1. RuOs3Te4Se4 (C2/m): DFT (r2SCAN) energy of mixing from OsTeSe and RuTeSe in the P2/m structure -1.157 meV/atom
2. RuOsTe<sub>2</sub>Se<sub>2</sub> (C2): DFT (r2SCAN) energy of mixing from OsTeSe and RuTeSe in the P2/m structure -0.660 meV/atom